Simulation summary

Within HSE06 hybrid DFT, the (10-10) surface of ScHf2N3 [P-3m1] (13.7 Å film) (remark: doubtful: it includes the strain energy of another functional's geometry) is found to have a surface energy of 3.03 J/m2.
CdMn<sub>2</sub>Br<sub>6</sub> [#12] was studied in TM, where its largest spin moment on one atom equals 4.456 μB.
Within PET-OMat-S (machine-learned potential), a (100)-oriented HfTiNb<sub>2</sub>Ge<sub>2</sub> surface [#107] (3.8 Å film) is found to have a surface energy of 1.95 J/m2.
Na<sub>3</sub>GaI<sub>4</sub> [#139] was studied in BEEF-vdW (remark: doubtful: it includes the strain energy of another functional's geometry), where its formation energy equals -1.25 eV/atom.
W<sub>3</sub>Cr [#225] was studied in GGA-PBEsol, where its bulk modulus equals 308 GPa.
Neutral H at an interstitial site (H<sub>i</sub>) in Hf<sub>4</sub>ZrSSe<sub>9</sub> [#156] (45-atom cell) was studied in r²SCAN+D3(BJ)-ATM (remark: doubtful), where its theoretical widest gap near the Fermi level equals 0.457 eV.
Within GGA-PBEsol, a (11-20)-oriented YAgOSe surface [#166] (9.9 Å film) is found to have an electron affinity of 3.98 eV.
Within r2SCAN meta-GGA, a neutral Co-on-vanadium antisite (Co<sub>V</sub>) in MgVCo<sub>2</sub> [#123] (32-atom cell) (remark: doubtful) is found to have a density of states within about 0.4 eV of the Fermi level of 0.550 states/eV per atom, a spin polarisation near the Fermi level of 19.13 %, a net spin moment of the cell of 14.24 μB and a largest spin moment on one atom of 2.161 μB.
A neutral Ge vacancy (V<sub>Ge</sub>) (next to 2 C) in Ge<sub>2</sub>C [#4] (24-atom cell) was studied in r2SCAN meta-GGA, where its largest shift of a host atom equals 0.408 Å.
A (010) film of Ni2SnSb (about 10 Å thick (on the ordered crystal's own axes), with Au for the outermost Sn) was studied in HISS, where its density of states within about 0.2 eV of the Fermi level equals 0.437 states/eV per atom.
Within mBEEF, Ga-site Ge (Ge<sub>Ga</sub>) (site 1 of 2) in In<sub>5</sub>Ga<sub>2</sub>As<sub>7</sub> [#8] (1 in 6) (remark: doubtful: it includes the strain energy of another functional's geometry) is found to have a substitution energy of 1.03 eV.
Nb-site Ti (Ti<sub>Nb</sub>) in NbAu<sub>2</sub> [#191] (1 in 9) was studied in r2SCAN meta-GGA, where its lattice constant a equals 4.659 Å, its lattice constant c equals 2.740 Å, its mean distance from the doped site to its 14 nearest neighbours equals 2.981 Å and its change in volume per atom equals -0.222 %.
Ca<sub>10</sub>N<sub>4</sub>SeS<sub>3</sub> [#1] was studied in SevenNet-0 (machine-learned potential), where its shear modulus (Hill average) equals 29.00 GPa, its Young's modulus (Hill average) equals 74.67 GPa, its highest zone-centre vibration of the computed cell equals 448.1 cm⁻¹, its energy of mixing from Ca5N2Se2 and Ca5N2S2 in the C2/m structure equals 1.218 meV/atom, its Poisson's ratio (Hill average) equals 0.287 and its longitudinal speed of sound in a polycrystal equals 5.977 km/s.
Within r2SCAN meta-GGA, Ge substituting for As in LaAuAsH [P3m1] (1 in 8) is found to have a lattice constant a of 4.384 Å, a lattice constant c of 4.500 Å, a mean distance from the doped site to its 3 nearest neighbours of 2.533 Å and a change in volume per atom of -0.602 %.
Within OFR2, a neutral Mo vacancy (V<sub>Mo</sub>) in Ta<sub>4</sub>NbMoC<sub>3</sub> [#156] (36-atom cell, from the pure elements) (remark: doubtful: it includes the strain energy of another functional's geometry) is found to have a formation energy of 3.76 eV.
a (100)-oriented LaAuAgGe<sub>2</sub> surface [#119] (6.5 Å film) was studied in r2SCAN meta-GGA, where its density of states within about 0.2 eV of the Fermi level equals 0.484 states/eV per atom.
A neutral S vacancy (V<sub>S</sub>) in BaMgS<sub>2</sub>O<sub>8</sub> [#148] (48-atom cell) was studied in r2SCAN meta-GGA, where its mean outward shift of the defect site's first shell of neighbours equals -0.199 Å and its largest shift of a host atom equals 0.248 Å.
BaAgZn2 [R-3m] was studied in HISS+SOC, where its density of states within about 0.2 eV of the Fermi level equals 0.496 states/eV per atom and its mean Fermi velocity equals 6.415 10⁵ m/s.
Within GGA-PBEsol, the (010) surface of TaWMo2 [Immm] (9.0 Å film) is found to have a density of states within about 0.2 eV of the Fermi level of 0.713 states/eV per atom.
Within r2SCAN meta-GGA, a (010)-oriented V<sub>3</sub>W<sub>3</sub>Mo<sub>2</sub> surface [#71] (4.4 Å film) (remark: doubtful: the k-mesh, or the interpolation on it, may be too coarse) is found to have a density of states within about 0.2 eV of the Fermi level of 1.161 states/eV per atom.
When Mg2SiO4 (forsterite, Pnma) is measured, the band gap is 8.7 eV (300 K, normal-incidence specular reflectance). Mg<sub>2</sub>SiO<sub>4</sub> [#122] was studied in HSE06 hybrid DFT, where its theoretical widest gap near the Fermi level equals 6.214 eV and its theoretical gap between filled and empty levels equals 6.214 eV.
Within GGA-PBEsol, a (11-20)-oriented SrNiCu<sub>2</sub> surface [#166] (8.2 Å film) is found to have a density of states within about 0.2 eV of the Fermi level of 0.515 states/eV per atom.
Within DFT-LDA, a neutral In vacancy (V<sub>In</sub>) (site 1 of 4) in In<sub>2</sub>AlP<sub>2</sub>As [#156] (48-atom cell, from the pure elements) (remark: doubtful: it includes the strain energy of another functional's geometry) is found to have a formation energy of 3.27 eV.
a (100)-oriented Ni<sub>3</sub>Cu<sub>2</sub>Ga surface [#65] (11.0 Å film) was studied in GGA-PBEsol, where its surface energy equals 2.13 J/m2.
A neutral B vacancy (V<sub>B</sub>) in CsB<sub>3</sub>H<sub>3</sub> [#225] (28-atom cell, from the pure elements) was studied in revTPSS (remark: doubtful: it includes the strain energy of another functional's geometry), where its formation energy equals 3.20 eV.
Zr<sub>2</sub>Ge [#129] was studied in GGA-PBEsol, where its theoretical band gap equals 0.00 eV.
Ga4AlSb5 [I-4] was studied in PET-OMAD-S (machine-learned potential), where its lowest optical phonon at the zone centre (negative if imaginary) equals 64.41 cm⁻¹.
Within GGA-PBEsol, a (101)-oriented RhCo<sub>4</sub> surface [#139] (10.1 Å film) is found to have a work function of 4.60 eV.
As substituting for N in Sc3GeN2 [P63/mmc] (1 in 12) was studied in r2SCAN meta-GGA, where its lattice constant a equals 3.277 Å, its lattice constant c equals 18.75 Å, its mean distance from the doped site to its 6 nearest neighbours equals 2.507 Å and its change in volume per atom equals 3.954 %.
Within r2SCAN meta-GGA, Nb-site Sc (Sc<sub>Nb</sub>) in MgNbPd<sub>6</sub> [#123] (1 in 4) is found to have a lattice constant a of 3.946 Å, a lattice constant c of 7.846 Å, a mean distance from the doped site to its 12 nearest neighbours of 2.795 Å and a change in volume per atom of 0.351 %.
A (001) film of HfTi2VO8 (about 10 Å thick (on the ordered crystal's own axes), with Se for the outermost O) was studied in r2SCAN meta-GGA, where its work function equals 5.67 eV.
Within r2SCAN meta-GGA, HfTaV2Ge2 [Cmcm] is found to have a volume of 15.8 Å³/atom.